[r2SCAN molecular dynamics] bare CoSi2(111), ending in a Si-Co-Si trilayer, recoil ejection of Si from the surface, kick along the outward normal to the Si atom, which has 3 Si-Si and 3 Si-Co bonds to the surface and is outermost, 1.10 nm² cell at 0 K, one trajectory after a recoil of 6.962 eV: instantaneous E_k of Si in the surface-normal direction at 89.27 fs = 0.55 eV, instantaneous E_k of Si in the surface-normal direction at 121.07 fs = 0.31 eV